Computed values

Task: estimate the r2SCAN on r2SCAN+rVV10 geometries result for a Zr atom (in C6H18N3O3Zr; bonded to 3 N, and to 2 O of the surface) of the adsorbed product of the step O-Zr(NMe2)3* + O3 → O-Zr(NMe2)2(NMeCH2-OOOH)* (earlier: Zr(NMe2)4 binds at O-H and loses NMe2 as HNMe2) on α-cristobalite SiO2(101) surface with 4.9 single silanol groups per nm² (adsorbed at a surface density of 0.61 × 10¹⁴ per cm²) (remark: the product may have lower forms).
Answer: ground-state partial charge on Zr from Bader analysis 2.48 e, atoms-in-molecules (AIM) charge on Zr with the core vacancy present and its charge counted 2.42 e and Bader electron gain ΔN of the adsorbate in response to core ionization (overestimates the transferred charge) 0.24

Task: estimate the r2SCAN result for a complex of a carbon atom occupying an oxygen lattice site and a titanium atom occupying a hafnium lattice site in HfZrO4 (Pc, no. 7) (polar orthorhombic phase, Hf and Zr in alternate (001) planes, charge -2, on the O site with 2 Hf at 2.12 to 2.24 Å and 2 Zr at 2.15 to 2.26 Å, atom: Zr with 6 O at 2.09 to 2.27 Å and 1 C at 2.16 Å, 2.2 Å from the defect).
Answer: ground-state q_Bader(Zr) 2.50 e and Δq_Bader(Zr) relative to the pristine bulk -0.17 e